DFT results

formula, symmetry, case, method, remark, highest phonon wavenumber at q = 0 (without LO–TO splitting) [cm^-1]
orthorhombic palladium silver selenide PdAg2Se, No. 63, -, DFT (PBEsol), without LO-TO splitting, 255
rorisite (CaFCl), -, (001) plane strained biaxially by +2.4%, hybrid DFT (HSE06), without LO-TO splitting, 328
rhombohedral Ba2NCl, No. 166, -, DFT (PBEsol), without LO-TO splitting, 360
orthorhombic intermetallic TiVCu, No. 65, -, PET-OMat-S (machine-learned potential), without LO-TO splitting, 315
tetragonal gadolinium gallium antimonide GdGa2Sb, No. 123, -, SevenNet-l3i5 (machine-learned potential), without LO-TO splitting, 113
trigonal ordered In0.5Al0.5As, No. 156, in the InAlP2 lattice, DFT (PBEsol), without LO-TO splitting, 400
trigonal B4P2AsSb, No. 156, -, DFT (PBEsol), without LO-TO splitting, 753
rhombohedral barium aluminum tin oxide BaAl2SnO6, No. 148, -, MACE-MPA-0+D3(BJ) (machine-learned potential), without LO-TO splitting, 602